Computed values

1. beta-Ga2O3, Cr_Ga center, 4i lattice site, nearest-neighbour shell of 6 O atoms, mean separation 2.00 Å: r2SCAN meta-GGA Bader charge of the Cr atom in charge state +2 2.21 e, Bader charge of the Cr atom in charge state +1 2.10 e, Bader charge of the Cr atom in charge state 0 1.89 e
2. zincblende Ge0.5Si0.5 [F-43m], Cr_i center: r2SCAN meta-GGA Bader charge of the Cr atom in charge state +1 0.76 e, Bader charge of the Cr atom in charge state 0 0.67 e
3. monoclinic As2 Se3 [C2/m], Cr_i center: r²SCAN+rVV10 (remark: this charge state isn't settled) Bader charge of the Cr atom in charge state 0 1.05 e
4. cubic CeO2, Cr_i center: r2SCAN meta-GGA Bader charge of the Cr atom in charge state +6 2.13 e, Bader charge of the Cr atom in charge state +5 2.07 e, Bader charge of the Cr atom in charge state +4 1.93 e, Bader charge of the Cr atom in charge state +3 1.76 e, Bader charge of the Cr atom in charge state +2 1.46 e
5. bare (01-12) facet of Cr2O3, top Cr atom (originally bonded to 5 O), A = 1.32 nm² per surface cell: r²SCAN+rVV10 QTAIM charge of the Cr atom 1.80 e, shortest Cr–surface bond length 1.88 Å
6. monoclinic HfO2, Cr_i center: r2SCAN meta-GGA (remark: this charge state isn't settled) Bader charge of the Cr atom in charge state -1 0.72 e
7. anatase (TiO2), Cr_i center: r2SCAN meta-GGA Bader charge of the Cr atom in charge state +6 2.27 e, Bader charge of the Cr atom in charge state +5 2.15 e, Bader charge of the Cr atom in charge state +4 2.00 e, Bader charge of the Cr atom in charge state +3 1.81 e, Bader charge of the Cr atom in charge state +2 1.51 e